DFT results

With r2SCAN+rVV10, we obtain for an M-phase (P21/c) HfO2 (001) film with 6 layers of metal ions and vacuum on both sides (2×1 lateral cell (53 Å²), no adsorbates, 1 substitutional Zr at Hf sites, dopants in the subsurface cation layer) (remark: not checked against measurements; the k-mesh can miss a band edge) a dopant-side surface ionization potential of 7.38 eV, an ionization potential on the side away from the dopants of 7.40 eV, an EA (surface nearest the dopants) of 3.21 eV, an E_vac − E_CBM at the far surface of 3.23 eV and a calculated E_gap (counting any surface states) of 4.17 eV.

With optB88-vdW//rev-vdW-DF2, we obtain for BOC(CF3)(CHC(CF3)(O))* → hfac* + B* on the Ir(100) surface (hfac: hexafluoroacetylacetonate) (remark: not checked against measurements) a ΔE of reaction with adsorbates at infinite separation of -0.01 eV.

Calculations on an yttrium-for-zirconium substitution complexed with a vacant oxygen site in zircon-type ZrSiO4 (ground-state configuration in each charge state) with HSE06 hybrid DFT (remark: not checked against measurements) yield a lowest eigenvalue of the elastic dipole tensor in charge state +1, with the Fermi level at the VBM (positive for lattice expansion) of 4.8 eV, a median eigenvalue of P_ij for q = +1 and E_F = E_v (positive = lattice expansion) of 10.9 eV and a highest principal component of the elastic dipole tensor, P_max (charge state +1, Fermi level at the valence band maximum, positive for expansion of the host) of 19.3 eV.

With HSE06 on r2SCAN geometries, we obtain for a Zn atom (bonded to 5 O; 2.57 Å from the defect) at interstitial H (charge -1; as a hydroxyl; nearest metals Ga at 2.3 Å, Zn at 2.4 Å, Zn at 2.5 Å, Zn at 2.6 Å and In at 2.6 Å) in a-InGaZnO4 cooled at a rate of 3 × 10¹² K/s (remark: such values missed their lab check; a learned potential made the glass; it may ionize in a larger cell; metals trap two of the electrons, and in HSE06 such forms are almost never as stable as charge +1) a ⁶⁷Zn NQCC (C_Q) of -9.8 MHz.